First-principles data

Compound, Space group, System, Functional, Magnetic moment within the atomic spheres of the uppermost Cr atoms [μ_B]
BaCrS2, P4/nmm, "(100) surface, ending in BaCrS2 over BaCrS2", DFT (r2SCAN), 3.44